Computed values

formula & system & method & remark & mean length of the stretching bonds [Å] \\
\hline
α-cristobalite SiO2(101) surface with 4.9 single silanol groups per nm² & band of the Hf-N stretch of NH bonded to Hf and N (mixed with the skeletal bend at NH bonded to Hf and N; one mode per cell) at the reacting site after the step O-HfCl3* + N2H4 → O-HfCl2(NHNH2)* + HCl (earlier: HfCl4 binds at O-H and loses Cl as HCl), 1.6 nm² per periodic cell & DFT (PBEsol) & the product may have lower forms & 2.078 \\